Crystal, Symmetry, System, Functional, Result
WMoSe2Te2, P3m1, -, PET-MAD-S 1.6+D3(BJ) (machine-learned potential), volume per atom 22.8 Å³ per atom
MgAl, R-3m, uniaxial strain ∥ [1-100]: +0.5%, DFT-PBEsol, "electronic DOS in a window of about ±0.2 eV centered on the Fermi energy 0.413 states/eV per atom; ⟨v_F⟩ 11.82 10⁵ m/s; strain-induced change in total energy 0.113 meV atom⁻¹; σ (uniaxial, tension positive) 0.393 GPa"
Sn2GeSiO8, Cmm2, -2.4% isotropic strain within the (010) plane, SevenNet-0 (machine-learned potential), volume per atom 10.2 Å³ per atom
LiAg2, Fd-3m, -, vdW-DF-cx, electronic DOS in a window of about ±0.2 eV centered on the Fermi energy 0.315 states/eV per atom
Heusler LiPd2Ge, Fm-3m, -, DFT (LDA), formation energy per atom -0.65 eV/atom
orthorhombic tridymite (SiO2), C2221, -1% isotropic strain within the (001) plane, non-SCC DFTB (tight binding), strain-induced change in total energy 0.628 meV atom⁻¹; mean in-plane stress (negative in compression) -0.728 GPa
YAu2, P6/mmm, at 3 GPa, DFT-PBEsol, elastic stiffness c33 115.0 GPa; elastic stiffness c44 27.15 GPa; polycrystalline Poisson's ratio ν (Hill average) 0.404; aggregate compressional wave velocity V_P 3.356 km/s; polycrystalline shear wave velocity 1.350 km/s; θ_D from the mean sound velocity 167.3 K
Ru5GeSi2, P2/m, -1% biaxial strain in the (100) plane, MACE-MPA-0 (machine-learned potential), strain-induced change in total energy 3.207 meV atom⁻¹; mean in-plane stress (negative in compression) -3.863 GPa